Calculated properties

compound & system & method & remark & result \\
\hline
substitutional nitrogen impurity (N_O) in amorphous InGaZnO$_4$ & O site, original bond lengths 1.83 Å (Ga) and 2.11, 2.18, 2.27 Å (In), Fermi energy at the CBM, relative to ½N$_2$ and ½O$_2$ & r2SCAN & a learned potential made the glass; not checked against measurements, and a related check on crystals missed; a single hole may be bound too weakly; one site in one model & ΔE$_f$ (charge 0) 5.00 eV \\
O vacancy near the interface of SiO$_2$ on the polar faces of 4H-SiC & 0.7 Å into the amorphous SiO2 from interface 2, the C face, (000-1), of 4H-SiC against SiO2, at a site bonded to 1 C + 1 Si, Fermi level at the VBM of 4H-SiC, against O2 molecules & r2SCAN & one site in one model; the defect moves or rebonds away from this site; not checked against measurements & ΔE$_f$, charge state -2 9.47 eV \\